HfPdSi [P21/m], (010) surface, 5.8 Å film | DFT (r2SCAN) | surface energy 2.35 J m⁻²
MgMnSe2O8 [I-4m2], neutral Mg-on-Se antisite (site 2 of 2), 36-atom cell | DD-r²SCANH (remark: doubtful) | theoretical largest eigenvalue gap in the neighborhood of the Fermi level 3.038 eV
trigonal Al4InBAs6 [P3m1, #156], Zn_In defect, 1 in 4 | PBE0-1/3 (remark: doubtful) | theoretical largest eigenvalue gap in the neighborhood of the Fermi level 0.359 eV
monoclinic Sc6Te5BrS6 [C2/m, #12], close pair | PET-OMat-S (machine-learned potential) | defect–defect interaction energy (negative if attractive) -0.701 eV
monoclinic CuPt5(1 0 0) surface [C2/m, #12], 17.4 Å film | DFT (r2SCAN) | near-Fermi-level density of states (DOS, window half-width ≈ 0.2 eV) 1.142 states/eV per atom
tetragonal AuCo8(0 0 1) surface [I4/mmm, #139], 7.1 Å film | DFT (r2SCAN) | theoretical band-gap energy 0.00 eV
layered perovskite Sr2RuO4 [I4/mmm], Sb substituting for Ru, 1 in 5 | DFT (r2SCAN) | near-Fermi-level density of states (DOS, window half-width ≈ 0.4 eV) 0.363 states/eV per atom
TiVWMn [F-43m], Li substituting for Mn, 1 in 8 | PET-OMat-S (machine-learned potential) | ΔE_sub 1.95 eV
Gd2O2Te [I4/mmm], (101) surface, 3.7 Å film | DFT (r2SCAN) | surface energy 0.83 J m⁻²
tetragonal Li4RbK3Te4 [I4mm, #107] | DFT (r2SCAN) (remark: doubtful) | directional harmonic mean hole mass ⟨1/mh*⟩⁻¹ 0.718 m₀
trigonal Al2Ga3InN6(10-10) surface [P31m, #157], 9.6 Å film | DFT (LDA) | IP 6.25 eV
tetragonal Al2SiSe [I-42d, #122] | DFT (LDA) | theoretical largest eigenvalue gap in the neighborhood of the Fermi level 1.092 eV | theoretical energy gap between occupied and unoccupied states 1.092 eV
SrS2 [C2/c], (010) surface, 11.2 Å film | DFT (PBEsol) | EA 3.07 eV
rhombohedral SnHfMg2O6 [R3, #146], V_Mg[0] defect (site 1 of 2), 40-atom cell | hybrid DFT (HSE06) | theoretical largest eigenvalue gap in the neighborhood of the Fermi level 4.443 eV | theoretical energy gap between occupied and unoccupied states 0.251 eV | net spin magnetic moment per cell 2 μ_B | maximum local spin moment 0.335 μ_B
tetragonal Cu2BeI4 [I-42m, #121], V_Be[0] defect, 35-atom cell | B3LYP | theoretical largest eigenvalue gap in the neighborhood of the Fermi level 3.155 eV | maximum local spin moment 0.171 μ_B
tetragonal In5AgMg4 [P4/mmm, #123], V_In[0] defect (site 3 of 3), 40-atom cell | MS0 | near-Fermi-level density of states (DOS, window half-width ≈ 0.4 eV) 0.384 states/eV per atom
Pb6CdSnS8 [P2/m], neutral Pb vacancy (site 1 of 4), 32-atom cell, from the pure elements | rev-vdW-DF2 (remark: doubtful: it includes the strain energy of another functional's geometry) | formation enthalpy 1.87 eV
tetragonal Rh2CoZrTi2 [I4mm, #107] | optB86b-vdW (remark: doubtful) | maximum local spin moment 0.000 μ_B
hexagonal Al5W [P6322, #182], Re_Al defect (site 3 of 3), 1 in 30 | r²SCAN+SOC (remark: doubtful: it includes the strain energy of another functional's geometry) | ΔE_sub 0.66 eV
trigonal CV2 [P-3m1, #164], Ge_C defect, 1 in 9 | DFT (r2SCAN) | ΔE_sub 4.92 eV
Na3VF6 [P21/c], Hf substituting for V, 1 in 4 | SOGGA | net spin magnetic moment per cell 7 μ_B | maximum local spin moment 2.155 μ_B
orthorhombic SnCdCu2S2Se2 [Fmm2, #42], Te_Se defect, 1 in 8 | DFT (r2SCAN) | ΔE_sub 0.58 eV
Mg2Pd3Sb [P-3m1] | PET-MAD-S 1.6 (machine-learned potential) | incompressibility 98 GPa
trigonal Al3AgNiPt [P3m1, #156], V_Pt[0] defect, 24-atom cell | DFT (r2SCAN) | mean radial displacement of the defect's first coordination shell (positive outward) -0.033 angstrom | greatest distance moved by any host atom 0.095 angstrom